Calculated properties

| Crystal | Space group | System | Method | Result |
|---|---|---|---|---|
| Na3AsSe3 | P213 | - | PET-OMAD-S (machine-learned potential) | average volume per atom 24.6 A^3/atom |
| PbNb2O6 (lead metaniobate) | No. 146 | -1% isotropic strain within the (0001) plane | GGA-PBE | perpendicular strain ε_⊥ along the (0001) normal 0.168 % |